Simulation summary

| Compound | Space group | Method | Remark | Enthalpy of formation [eV atom⁻¹] |
|---|---|---|---|---|
| orthorhombic ordered Mg0.5Hg0.5S | Pmn2_1 | LDA+SOC | - | -0.9 |
| tetragonal intermetallic YRuIrGa2 | I-4m2 | r²SCAN | - | -0.7 |
| Ta2NbVN4 | P4mm | r2SCAN+rVV10 | not the ground state; doubtful | -1.2 |
| orthorhombic niobium tantalum molybdenum boride (NbTa2MoB4) | Amm2 | PET-MAD-S 1.6 (machine-learned potential) | - | -0.8 |
| hexagonal zirconium copper tin carbide (Zr4CuSnC2) | P-6m2 | r2SCAN+D3(BJ)+SOC | - | -0.7 |
| Y2CrN | R-3m | PBEsol | - | -0.4 |
| orthorhombic Al3AsBi3In | Amm2 | rev-vdW-DF2 | - | 0.0 |
| rhombohedral intermetallic TaZrCrMo3 | R3m | r2SCAN+rVV10 | - | 0.0 |
| trigonal sodium titanium chloride (Na2TiCl6) | P-3m1 | LDA | - | -1.9 |
| cubic intermetallic TaWCr2 | Fm-3m | SOGGA | - | 0.0 |
| tetragonal BF5Li2 | I4_1/amd | r²SCAN | - | -3.1 |
| MgZn5Se4Te2 | P31m | optB88-vdW | doubtful: it includes the strain energy of another functional's geometry | -0.7 |